Calculated properties

c-Si, Al–vacancy pair (AlSi–VSi), charge -2, spin 1/2, about C2h symmetry, nucleus: Si with 4 Si at 2.36 to 2.39 Å, 4.02 Å from the atom with the most spin, mean of 4 alike / r2SCAN on HSE06 geometries (remark: the isotropic part lacks core polarization) / isotropic ²⁹Si hyperfine coupling a -7.29 MHz / axial ²⁹Si hyperfine coupling b (A∥ = a + 2b) -1.36 MHz
β-Si3N4, native N interstitial (N_i), charge 0, spin 1/2, about Cs symmetry, nucleus: Si with 4 N at 1.68 to 1.71 Å, 1.68 Å from the atom with the most spin / DD-PBE0 on HSE06 geometries (remark: the isotropic part lacks core polarization) / isotropic ²⁹Si hyperfine coupling a 17.5 MHz / axial ²⁹Si hyperfine coupling b (A∥ = a + 2b) -1.13 MHz
4H-SiC (P63mc, no. 186), native C interstitial (C_i), 4H polytype, charge 0, spin 1, about Cs symmetry, nucleus: Si with 4 C at 1.78 to 1.89 Å, 2.64 Å from the atom with the most spin / PBEsol on HSE06 geometries (remark: the isotropic part lacks core polarization) / isotropic ²⁹Si hyperfine coupling a -55.9 MHz / axial ²⁹Si hyperfine coupling b (A∥ = a + 2b) -4.84 MHz
α-quartz SiO2, N interstitial (N_i), charge 0, spin 1/2, about C1 symmetry, nucleus: Si with 4 O at 1.61 Å, 3.73 Å from the atom with the most spin / HSE06 hybrid DFT (remark: the isotropic part lacks core polarization) / isotropic ²⁹Si hyperfine coupling a -0.99 MHz / axial ²⁹Si hyperfine coupling b (A∥ = a + 2b) -0.27 MHz